Simulation summary

With DFT (r2SCAN), we obtain for CaAl2Se4 (Cccm) a cell volume per atom of 25 Å³/atom.

With r2SCAN+rVV10, we obtain for Ag8Cu8Zn8Sn7WSe32 (I-4) a cell volume per atom of 24 Å³/atom.